Calculated properties

Q: What does r2SCAN give for hcp Zn (P63/mmc, hexagonal)?
A: The c-axis resistivity–mean free path product is 7.560 10⁻¹⁶ Ω m².

Q: What does r2SCAN give for Na2Au (I4/mcm, tetragonal)?
A: The c-axis resistivity–mean free path product is 9.004 10⁻¹⁶ Ω m².

Q: What does PBEsol give for LaCo2B2 (I4/mmm) (+2% uniaxial strain along [001])?
A: The c-axis resistivity–mean free path product is 11.18 10⁻¹⁶ Ω m², the E_strain is 2.529 meV atom⁻¹ and the axial stress under uniaxial loading (tensile positive) is 3.149 GPa.

Q: What does r2SCAN give for InZnSb (P4/nmm)?
A: The c-axis resistivity–mean free path product is 31.33 10⁻¹⁶ Ω m².

Task: estimate the r2SCAN result for TaNbMoC2 (R3m, rhombohedral) (lattice fixed to that of TaVMoC2).
Answer: c-axis resistivity–mean free path product 7.222 10⁻¹⁶ Ω m²

Task: estimate the r2SCAN result for AgGa (P-6m2, hexagonal).
Answer: c-axis resistivity–mean free path product 10.58 10⁻¹⁶ Ω m²

Task: estimate the PBEsol result for hexagonal ReB2 (P63/mmc).
Answer: c-axis resistivity–mean free path product 6.245 10⁻¹⁶ Ω m²

Q: What does PBEsol give for YRu2Si2 (I4/mmm, tetragonal)?
A: The c-axis resistivity–mean free path product is 9.351 10⁻¹⁶ Ω m².